First-principles data

[hybrid DFT (HSE06)] TlCu2SbS4 in C222: volume = 22 Å³/atom
[DFT (r2SCAN)] Be2GeSiN4 in I-4: volume = 9 Å³/atom
[DFT (r2SCAN)] nickel iridium oxide (NiIr2O6) in P4_2/mnm: volume = 10 Å³/atom
[DFT (r2SCAN)] Sc3BC3 in Cmcm: volume = 12 Å³/atom
[DFT (r2SCAN)] hafnium tantalum iron antimonide (HfTa7Fe10Sb8) in R3m: volume = 17 Å³/atom
[DFT (r2SCAN)] Te7Se2 in P2/c: volume = 37 Å³/atom
[r²SCAN+rVV10] sodium strontium copper antimonide (Na2SrCu3Sb3) in P6_3/mcm: volume = 25 Å³/atom
[r²SCAN+rVV10] ScAlBr4Cl2 in C2: volume = 27 Å³/atom
[DFT (r2SCAN)] Nb3Sb2Te5 in I-43m: volume = 24 Å³/atom
[r²SCAN+U] CsTlNi2Cr3O12 in P2_13: volume = 15 Å³/atom
[r²SCAN+rVV10] Hg3CdAu8O16 in P-4: volume = 13 Å³/atom
[DFT (r2SCAN)] NbSiN3 in C2/m: volume = 11 Å³/atom